Computed values

non-crystalline Si0.7Ti0.21Al0.09O1.95 by r2SCAN (remark: a learned potential made the glass) => static relative permittivity ε_r 5.30